| crystal | symmetry | system | method | mean density of states in a window of roughly ±0.4 eV centred on E<sub>F</sub> [states/eV per atom] |
|---|---|---|---|---|
| TaCoSi | Pnma | Nb substituting for Ta, 1 in 8 | r²SCAN | 0.401 |